First-principles data

Calculations on Cu₂SrF₆ (space group P3̄1m, #162) with r2SCAN yield a net moment of 0.2 μB per atom.
Calculations on OsFrF₆ (space group R3̄, #148) with PBEsol yield a net moment of 0.4 μB per atom.
With r2SCAN, we obtain for NiMnCo₂B₂ (space group Fmm2, #42) (+2.25% [001]/[100] shear strain) a net moment of 1.1 μB per atom.
Calculations on RuCo2Ga (space group Fm-3m) with r2SCAN yield a net moment of 1.2 μB per atom.
Calculations on cubic spinel V₂MgO₄ with HSE06 (remark: not the ground state) yield a net moment of 0.6 μB per atom.
Calculations on L12 FeCu3 (space group Pm-3m) with WC (remark: not the ground state) yield a net moment of 0.7 μB per atom.
Calculations on AuRh (space group I4₁/amd, #141) with r2SCAN yield a net moment of 0.5 μB per atom.
Calculations on Cu₃MnNi₄ (space group Fmm2, #42) with PBEsol yield a net moment of 0.6 μB per atom.